Calculated properties

W$_{3}$MoSe$_{8}$ [Imm2], uniaxial [001] strain of -3%
functional: rVV10
distance from W to its farthest first-shell neighbor: 2.575 Å
average transverse strain: 0.639 %